Calculated properties

[r2SCAN] zinc-blende GaP in F-43m, germanium on the phosphorus site, total magnetic moment 1 μB for q = 0 and 0 μB for q = -1 (remark: depends on the cell's size; such values missed their lab check): emission bandwidth at 0 K for electron capture by a center of charge 0 = 0.13 eV
[HISS] monoclinic ZrO2 in P21/c, carbon on the oxygen site, O site type: 3 × Zr at mean 2.09 Å, spin polarization 2 μB at q = +2 and 1 μB at q = +1, metastable minimum used for q = +2 (remark: one charge is never the lowest (negative U); the host also self-traps holes; such values missed their lab check): free-to-bound emission linewidth at 0 K (hole capture in charge state +1) = 0.56 eV
[DD-r2SCAN] β-Ga2O3, bismuth on the gallium site, 6-fold O-coordinated Ga site, mean distance 2.00 Å, total magnetic moment 1 μB for q = +1 and 0 μB for q = 0 (remark: such values missed their lab check): emission bandwidth at 0 K for electron capture by a center of charge +1 = 0.57 eV
[DD-r2SCAN] diamond cubic Si in Fd-3m, Zn on Si's site next to interstitial C, net spin 1 μB at charge +1 and 0 μB at charge 0 (remark: it has rearranged away from the named sites; the same atoms are lower as another defect; such values missed their lab check): emission bandwidth at 0 K for electron capture by a center of charge +1 = 0.12 eV